Calculated properties

According to r2SCAN, monoclinic BaGa2TeO6 in C2/c, No. 15 has an optical permittivity ε_opt of 3.57, an ε0 − ε∞ of 6.08, a n of 1.89, a Δn of 0.122, a reflectivity below the band gap of 0.095 and an electronic polarizability of 17.2 Å³ per formula unit.
According to HSE06, CuIrF6 in P-1 has an optical permittivity ε_opt of 2.92, a n of 1.71, a Δn of 0.062, a reflectivity below the band gap of 0.068 and an electronic polarizability of 9.05 Å³ per formula unit.